DFT-HSE06 run on tetragonal Na2BeGeS4 [I-4, no. 82] finished: formation energy = -1.0 eV per atom
DFT-PBEsol run on tetragonal Co4Ag [I4/m, no. 87], under biaxial strain of +1.5% in the (001) plane finished: volume = 12 Å³ per atom
PET-OMAD-S (machine-learned potential) run on tetragonal Bi3Ag4Zn4Sb [I4mm, no. 107] (remark: without LO-TO splitting) finished: highest zone-center phonon frequency = 155 cm⁻¹
WC run on Sn4GePb3 [P3m1] (remark: doubtful: it includes the strain energy of another functional's geometry) finished: formation energy = 0.2 eV per atom